DFT (r2SCAN) run on rhombohedral Ba1 Ni2 Sb2 Zr1 (space group R3m, No. 160), keeping the CaZrNi₂Sb₂ lattice finished: mean nearest-neighbour (NN) spacing = 2.523 angstrom, average nearest-neighbor distance at the 10-coordinate Ba site = 3.096 angstrom
PET-OMat-S (machine-learned potential) run on tetragonal Hf1 Mo1 Pd1 Ti1 (space group P4mm, No. 99), +2.4% (001) biaxial strain finished: elastic strain energy = 15.19 meV/atom, mean in-plane stress σ∥ (positive = tensile) = 5.731 GPa
DFT-PBEsol run on rock-salt InP (space group Fm-3m) finished: DOS near EF (about ±0.2 eV) = 0.525 states/eV per atom, ⟨vF⟩ = 7.575 10⁵ m/s
DFT-PBEsol run on tetragonal Ag1 Gd1 O1 Se1 (space group P4/nmm, No. 129), keeping the LaAgOSe lattice finished: maximum spin magnetic moment on a single atom = 6.771 Bohr magnetons
HSE06+D3(BJ) run on monoclinic C₆H₂₁GaN₃P (space group Cc, No. 9) (remark: doubtful: the cell isn't fully relaxed) finished: heat of formation = -0.15 eV/atom
DFT-PBEsol run on tetragonal ordered Ta₁.₅Nb₁.₅In (space group I4mm, No. 107) finished: cell volume per atom = 18.3 Å3/atom
DFT-PBEsol run on Hf3VCo4 (space group P4/mmm), -2% biaxial strain in the (001) plane finished: DOS near EF (about ±0.2 eV) = 1.135 states/eV per atom, spin polarization P close to the Fermi level = 8.16 %, maximum spin magnetic moment on a single atom = 0.854 Bohr magnetons, elastic strain energy = 0.562 meV/atom, mean in-plane stress σ∥ (positive = tensile) = -0.337 GPa
DFT-PBEsol run on rhombohedral Ba1 Mg1 Zn2 (space group R3m, No. 160), [0001] axis strained uniaxially by -2% finished: DOS near EF (about ±0.2 eV) = 0.746 states/eV per atom, ⟨vF⟩ = 3.802 10⁵ m/s, tension-positive uniaxial stress = -0.821 GPa
DFT-PBEsol run on tetragonal Al5 Cu3 Ni1 Ru1 (space group P4mm, No. 99) finished: D_calc = 6.329 g/cm³, mean nearest-neighbour (NN) spacing = 2.531 angstrom, unit-cell edge length a = 2.981 angstrom, unit-cell parameter c = 14.33 angstrom, average nearest-neighbor distance at the 8-coordinate Ru site = 2.528 angstrom
SevenNet-0 (machine-learned potential) run on Li3VSSe3 (space group R3m) finished: shear modulus (VRH average) = 5.57 GPa, isotropic Young's modulus in the Voigt–Reuss–Hill (VRH) scheme = 14.59 GPa, elastic stiffness c11 = 19.22 GPa, elastic stiffness c12 = 7.63 GPa, elastic stiffness c13 = 10.61 GPa, elastic stiffness c33 = 18.51 GPa
MACE-MPA-0 (machine-learned potential) run on orthorhombic Si6 V2 W1 (space group C222, No. 21) finished: cell volume per atom = 12.9 Å3/atom
vdW-DF-cx run on tetragonal Fe2 In1 Si1 (space group P4/mmm, No. 123), ↑↓↑↓ spin stacking of (100) planes finished: magnetic moment per atom = 0.00 μ_B/atom
PET-OMat-S (machine-learned potential) run on orthorhombic Ag1 Au7 Co1 Sn3 (space group Imm2, No. 44) finished: shear modulus (VRH average) = 6.65 GPa, isotropic Young's modulus in the Voigt–Reuss–Hill (VRH) scheme = 19.50 GPa, VRH Poisson's ratio = 0.466, polycrystalline P-wave velocity = 2.713 km s⁻¹, speed of sound (shear waves, polycrystal) = 0.689 km s⁻¹, Debye temperature (elastic) = 88.12 K
mBEEF run on Pb2FeTaO6 (space group P4/mmm) (remark: not the ground state; doubtful: the k-mesh, or the interpolation on it, may be too coarse) finished: magnetic moment per atom = 0.49 μ_B/atom
PET-OMat-S (machine-learned potential) run on Ta2Mo2AgCu3 (space group P4mm) finished: heat of formation = 0.22 eV/atom
MACE-MPA-0 (machine-learned potential) run on tetragonal Co3 Ti2 Zr1 (space group P4/mmm, No. 123) finished: K0 = 151 GPa